Computed values

Task: estimate the PBEsol+SOC result for the V-Os compound VOs (space group Pm-3m).
Answer: density of states within about 0.2 eV of the Fermi energy 1.344 states/eV per atom

Q: What does vdW-DF-C09 give for the Mg-Ni-Au compound Mg2NiAu (space group Fm-3m)?
A: The density of states within about 0.2 eV of the Fermi energy is 0.423 states/eV per atom and the Fermi velocity averaged over the Fermi surface is 8.174 10⁵ m/s.

Task: estimate the HSE06 result for the Zr-Ta-Ir compound Zr2TaIr (space group P4_2/mmc) (constrained to the Ti2TaIr lattice).
Answer: density of states within about 0.2 eV of the Fermi energy 0.630 states/eV per atom

Q: What does r2SCAN+rVV10 give for HfZrS3Te (space group P3m1) (biaxial ε∥ = +1%, (0001) plane)?
A: The density of states within about 0.2 eV of the Fermi energy is 0.195 states/eV per atom, the E(ε) − E(0) is 2.083 meV atom⁻¹ and the avg. in-plane stress (+ = tension) is 1.377 GPa.

Task: estimate the HSE06 result for HfZrSn (space group I4mm).
Answer: density of states within about 0.2 eV of the Fermi energy 0.361 states/eV per atom and Fermi velocity averaged over the Fermi surface 3.609 10⁵ m/s

Task: estimate the PBEsol result for kotulskite (PdTe) (space group P63/mmc) (-2.25% uniaxial strain along [0001]).
Answer: density of states within about 0.2 eV of the Fermi energy 0.513 states/eV per atom, Fermi velocity averaged over the Fermi surface 5.939 10⁵ m/s, E(ε) − E(0) 4.196 meV atom⁻¹ and axial stress under uniaxial loading (tensile positive) -2.937 GPa

Task: estimate the PBEsol result for the barium nickel tin germanide BaNiSn2Ge (space group I4mm) (constrained to the SrNiSn2Ge lattice).
Answer: density of states within about 0.2 eV of the Fermi energy 0.328 states/eV per atom, directionally averaged bare plasma frequency 4.089 eV, unscreened plasma energy in the basal plane 4.301 eV, ħω_p,c 3.627 eV, ρ0λ averaged over transport directions 19.36 10⁻¹⁶ Ω m² and ρ0λ within the basal plane 17.88 10⁻¹⁶ Ω m²

Task: estimate the optB88-vdW result for the V-Mn-Zn compound VMnZn (space group I4mm).
Answer: density of states within about 0.2 eV of the Fermi energy 0.564 states/eV per atom and Fermi velocity averaged over the Fermi surface 1.509 10⁵ m/s

Task: estimate the rVV10 result for MoNbSSe3 (space group P3m1).
Answer: density of states within about 0.2 eV of the Fermi energy 0.558 states/eV per atom, arithmetic mean of the Voigt and Reuss shear moduli 25.14 GPa, Young's modulus (Voigt–Reuss–Hill average) 64.49 GPa, C11 153.7 GPa, C12 46.16 GPa and C13 13.37 GPa

Task: estimate the PBEsol result for HfTi2N2 (space group Immm) (at 2.5 GPa).
Answer: density of states within about 0.2 eV of the Fermi energy 0.385 states/eV per atom

Q: What does optB88-vdW give for WGe2 (space group I4/mmm)?
A: The density of states within about 0.2 eV of the Fermi energy is 0.323 states/eV per atom and the Fermi velocity averaged over the Fermi surface is 4.467 10⁵ m/s.

Q: What does AM05 give for the Zr-Pd-Al compound ZrPdAl2 (space group Cmcm)?
A: The density of states within about 0.2 eV of the Fermi energy is 0.431 states/eV per atom.

Task: estimate the r2SCAN result for the Hf-Cu compound HfCu2 (space group P6/mmm) (biaxially strained by +2.25% in the (0001) plane, cell otherwise fixed).
Answer: density of states within about 0.2 eV of the Fermi energy 0.473 states/eV per atom, Fermi velocity averaged over the Fermi surface 4.576 10⁵ m/s and avg. in-plane stress (+ = tension) 7.316 GPa

Q: What does optB88-vdW give for IrAl2 (space group Fm-3m)?
A: The density of states within about 0.2 eV of the Fermi energy is 0.425 states/eV per atom and the Fermi velocity averaged over the Fermi surface is 8.400 10⁵ m/s.

Task: estimate the rev-vdW-DF2 result for the zirconium tantalum tin selenide ZrTaSnSe6 (space group P3m1).
Answer: density of states within about 0.2 eV of the Fermi energy 0.303 states/eV per atom

Task: estimate the PBEsol result for the Mo-W-Al compound Mo2WAl (space group Fm-3m).
Answer: density of states within about 0.2 eV of the Fermi energy 0.845 states/eV per atom, Fermi velocity averaged over the Fermi surface 4.395 10⁵ m/s, arithmetic mean of the Voigt and Reuss shear moduli 76.36 GPa, Young's modulus (Voigt–Reuss–Hill average) 207.1 GPa, C11 290.1 GPa and C12 213.8 GPa